Simulation summary

Compound	Symmetry	Theory	Result
RbBiF4	Cmc21	DFT-r2SCAN	mean electron effective mass 0.93 electron masses
magnesium indium selenide	I-4	DFT-r2SCAN	volume 28.9 Å³ per atom
Ru2Al3	I4/mmm	DFT-r2SCAN	density 6.95 g/cm³; energy above competing phases -20 meV/atom; cohesive energy 5.44 eV/atom; states at Fermi level 0.23 per eV per atom
AlHS	P3m1	HSE06+D3	net magnetic moment 0.00 μB per atom
Ca2IrH6	Fm-3m	DFT-r2SCAN	highest zone-centre line's slope with pressure 3.60 cm⁻¹ per GPa; highest zone-centre line's Grüneisen parameter 0.12; highest Raman-active line's slope with pressure 3.60 cm⁻¹ per GPa; least Grüneisen parameter of a zone-centre line above 50 cm⁻¹ 0.01; bulk modulus under hydrostatic pressure 59 GPa; highest vibration at Γ, without the longitudinal shift 1834 cm⁻¹
Zr3Te	I-4	DFT-PBEsol	spin polarisation of the current, negative for the minority spin 0.0 %
K2Ti(BO3)2	R-3m	DFT-HSE06	calculated band gap 3.61 eV
K3NaV2O7	C2/m	r2SCAN+rVV10	net magnetic moment 0.00 μB per atom
NiSiP2	I-42d	DFT-r2SCAN	formation energy -0.28 eV per atom
Nb3ReCo2	Fmm2	DFT-r2SCAN	net magnetic moment 0.00 μB per atom
InCrS3	R3c	r2SCAN+rVV10, averaged at 300 K	mean hole mass 2.60 mₑ
NaHoTi2O6	Pmn21	PBEsol, for one domain at 0 K	size of the longitudinal piezoelectric coefficient d along c 6.4 pC/N